Computed values

* V_O with 2 added H near the a-SiO₂/a-InGaZnO₄ interface, 5.6 Å into the amorphous SiO2 from interface 2: HISS (remark: one site in one model; shallow levels aren't counted; the passivant doesn't stay bonded at the defect; includes a wider rearrangement of the stack; its depth differs with its charge) stable charge state q at EF = EV (amorphous InGaZnO₄) 4 e, stable charge state with the Fermi level at the conduction band minimum of a-InGaZnO₄ 0.00 e
* substitutional Zn on an Hf site near the amorphous HfO₂/amorphous InGaZnO₄ interface, 1.3 Å into the amorphous HfO2 from interface 2, at a site bonded to 6 O: HISS (remark: one site in one model; shallow levels aren't counted; includes a wider rearrangement of the stack) stable charge state q at EF = EV (amorphous InGaZnO₄) 2 e, stable charge state with the Fermi level at the conduction band minimum of a-InGaZnO₄ -2 e